Computed values

1. magnesium monoxide (MgO) (space group Fm3̄m, #225), B substitutional on Mg neighboring a B substitutional on Mg, charge +2, atom: B with 3 O at 1.38 to 1.41 Å and 3 Mg at 2.40 to 2.43 Å, part of the defect: r²SCAN ground-state Bader charge of B 2.33 e